Calculated properties

r2SCAN+rVV10 predicts that the (100) surface of TiVGe (P4/nmm) (10.6 Å film) has an E_surf of 2.79 J/m2.

HSE06 hybrid DFT predicts that Sr3IrN3 (P63/m) has a N(E) within ~0.4 eV of EF of 0.406 states/eV per atom.

PET-OMat-S (machine-learned potential) gives neutral interstitial carbon (C_i) in Nb2WMo (P4/mmm) (32-atom cell, from the pure elements) a defect formation energy of 0.23 eV.

HSE06 hybrid DFT predicts that Y2Pt2Bi(100) (P4/mbm) (15.8 Å film) (remark: doubtful) has a N(E) within ~0.2 eV of EF of 0.346 states/eV per atom.

PET-OMAD-S (machine-learned potential) predicts that a neutral palladium vacancy (VPd) (12-fold site) in CaYPd5Si2 (P4/mmm) (36-atom cell, from the pure elements) has a defect formation energy of 1.76 eV.

r2SCAN+SOC predicts that MgZr2(10-11) (C2/m) (10.9 Å film) has a N(E) within ~0.2 eV of EF of 0.926 states/eV per atom.

rev-vdW-DF2 predicts that BiSbS3 (C2/m) (remark: doubtful) has a hole effective mass (harmonic mean over directions) of 1.905 mₑ.

r2SCAN+rVV10 predicts that cadmium substituting for aluminum (CdAl) in RuCu3Al8 (Pm-3m) (1 in 32) has a N(E) within ~0.4 eV of EF of 0.363 states/eV per atom.